1. ordered Sr0.75Ca0.25Si2 (R32, #155): HSEsol calculated HOMO-LUMO gap 0.000 eV